Calculated properties

HSE06 predicts that BaTiTa2O8 [C2/m, No. 12] has an enthalpy of formation of -3.00 eV per atom.